DFT results

formula; case; theory; remark; result
the gas-phase dissociative electron attachment e⁻ + WOCl4 → WCl4⁻ + O; -; ωB97M-V//ωB97X-D3(BJ); "not checked against measurements; unsure, as CCSD(T) disagrees"; thermochemical threshold E_th(0 K) 3.52 eV
gas-phase dissociation WCl5(NHMe) → WCl5 + NHMe; -; PBE0-D3(BJ)//ωB97X-D3(BJ); not checked against measurements; bond dissociation energy at 0 K 2.19 eV
amorphous Si3N4 with 4.3 NH2 and 4.3 NH per nm²; "C atom (bonded to 2 H and 2 C; one of 2 alike) of intact adsorbed BuNH2, coverage 0.86 per nm²"; HSE06 ΔSCF on r²SCAN+rVV10 geometries; "not checked against measurements; one small patch, and a learned potential made the glass; the surface is metastable, as it has a lower form; a bond of the surface opens"; core-level C 1s binding-energy shift (relative to C bonded to 2 H and 2 C in gaseous BuNH2, 1.52 and 1.52 Å from its heavy neighbours) -0.50 eV
the gas-phase dissociative ionization e⁻ + ScH → Sc + H⁺ + 2 e⁻; -; B2GP-PLYP-D3(BJ)//ωB97X-D3(BJ); "not checked against measurements; a ground state's spin is unsure"; thermochemical threshold E_th(0 K) 15.70 eV